Computed values

crystal & space group & case & theory & remark & result \\
\hline
monoclinic HfO2 & P21/c & Si on Hf's site, charge -1, spin 1/2, about C1 symmetry, nucleus: O with 1 Si at 1.67 Å and 2 Hf at 2.11 to 2.19 Å, 1.67 Å from the atom with the most spin & r²SCAN on HSE06 geometries & in a test radical the isotropic part was over 25% off the all-electron value & isotropic ¹⁷O hyperfine constant A_iso -64.8 MHz; axial component of the ¹⁷O hyperfine tensor, (A∥ − A_iso)/2 -8.46 MHz \\
α-quartz SiO2 & P3221 & N on O's site next to N on O's site, charge -1, spin 1/2, about C1 symmetry, nucleus: O with 2 Si at 1.60 to 1.64 Å, 5.05 Å from the atom with the most spin & PBEsol on HSE06 geometries & HSE06, which gave the structure, may spread the hole too far & isotropic ¹⁷O hyperfine constant A_iso -6.22 MHz; axial component of the ¹⁷O hyperfine tensor, (A∥ − A_iso)/2 -1.35 MHz; electric quadrupole interaction constant eQV_zz/h of O-17 -5.05 MHz; N↑ − N↓ in the atom's Voronoi cell 0.009 electrons \\
alpha-Al2O3 & R-3c & P on Al's site, charge -3, spin 1/2, about C1 symmetry, nucleus: O with 3 Al at 1.77 to 1.83 Å, 2.38 Å from the atom with the most spin & r²SCAN on HSE06 geometries & this charge is never the stable one; in a test radical the isotropic part was over 25% off the all-electron value & isotropic ¹⁷O hyperfine constant A_iso -80.9 MHz; axial component of the ¹⁷O hyperfine tensor, (A∥ − A_iso)/2 -13.2 MHz \\